TiVCo2Sb2 (P-4m2, #115) was studied in PBEsol+DMFT, where its highest long-lived on-site d-electron moment in the paramagnetic (PM) phase equals 1.130 μB, its largest unscreened (instantaneous) d-shell local moment equals 2.173 μB and its QP mass enhancement equals 1.799. TeSnO4 (P2_13, #198) was studied in DFT (LDA) (remark: doubtful), where its directional harmonic mean hole mass ⟨1/mh*⟩⁻¹ equals 3.027 mₑ. Within DFT-PBEsol, CaSnF6 (C2/m, #12) is found to have a mean high-frequency relative permittivity of 1.929 and a long-wavelength refractive index n∞ averaged over polarisation directions of 1.389. Within DFT (LDA), In3Al2P2Sb3 (R3m) is found to have a lowest optical-branch frequency at the BZ center (negative for an imaginary mode) of 28.22 cm^-1. ZrPb3O8 (C222) was studied in DFT-HSE06 (remark: doubtful), where its directional harmonic mean hole mass ⟨1/mh*⟩⁻¹ equals 1.488 mₑ. Mg4Pb2Se5S (C2/m) was studied in MACE-MPA-0+D3(BJ) (machine-learned potential), where its bulk modulus equals 62 GPa. Within rev-vdW-DF2, InGeBiS (P3m1, #156) (remark: doubtful: the gap is so narrow that the bands may be inverted) is found to have a directional harmonic mean hole mass ⟨1/mh*⟩⁻¹ of 0.203 mₑ. HfZr2RuN4 (I4/mmm, #139) was studied in PET-OMat-S (machine-learned potential), where its ΔHf equals -1.25 eV/atom. Within HSE06@PBE, BeCd2SeTe2 (P3m1) is found to have a computed minimum direct energy gap of 1.308 eV. Sr2ZnCd3Pb2Si2 (C2, #5) was studied in HISS, where its D(E) averaged from about 0.2 eV below to about 0.2 eV above EF equals 0.323 states/eV per atom. Within DFT-PBEsol, BaCaOTe (P6_3mc, #186) is found to have a static εr of 11.9. KN3 (P4/mmm, #123) was studied in DFT (LDA), where its ΔHf equals -0.38 eV/atom. In experiments on KN3 (I4/mcm), the formation enthalpy is -1.4 kJ/mol (298 K). Sr3Ga4 (Immm, #71) was studied in PET-OMAD-S (machine-learned potential), where its ΔHf equals -0.47 eV/atom. Sr2Al3Ge (R-3m) was studied in DFT-PBEsol, where its D(E) averaged from about 0.2 eV below to about 0.2 eV above EF equals 0.435 states/eV per atom, its GH equals 40.18 GPa, its Hill-averaged Young's modulus equals 96.19 GPa, its c11 equals 109.3 GPa, its c12 equals 26.59 GPa and its c13 equals 28.51 GPa. TaWCN (P-6m2, #187) was studied in PBEsol+SOC, where its D(E) averaged from about 0.2 eV below to about 0.2 eV above EF equals 0.184 states/eV per atom. Within DFT-PBEsol, Pb2ScNbO6 (R-3) is found to have an electron effective mass m* of 0.75 mₑ. beta-Ga2Se3 (Cc, #9) was studied in DFT-PBEsol, where its Debye temperature (elastic) equals 234.4 K. Within DFT-PBEsol, Zr2TaSn (Cmcm, #63) is found to have a lowest optical-branch frequency at the BZ center (negative for an imaginary mode) of 75.73 cm^-1. CaLa (P-6m2, #187) was studied in DFT-PBEsol, where its ΔHf equals 0.08 eV/atom. Within DFT-HSE06, Zn2SnSiBiAs3 (P1) is found to have a computed bandgap of 0.65 eV. V3SnC2 (P6_3/mmc, #194) was studied in PET-MAD-S 1.6 (machine-learned potential) (remark: without LO-TO splitting), where its highest phonon wavenumber at q = 0 (without LO–TO splitting) equals 642 cm^-1. Within DFT-PBEsol, TiRuIrSn (I-4m2) is found to have a lowest optical-branch frequency at the BZ center (negative for an imaginary mode) of 130.4 cm^-1, a phonon-limited in-plane resistivity ρab at 300 K of 90.15 μΩ·cm, a phonon-limited electrical resistivity ρc at 300 K of 13.89 μΩ·cm, an EPC constant λ of 0.556 and a conduction-electron mean free path at 300 K of 9.684 nm. BaMgOPo (P6_3mc, #186) (+2% biaxial strain in the (0001) plane) was studied in DFT-r2SCAN, where its mean atomic volume equals 29.3 Å³ per atom. In2TeSe (Cm, #8) was studied in HSE06+D3, where its enthalpy of mixing ΔH_mix from the R3m end members InSe and InTe equals 7.773 meV/atom.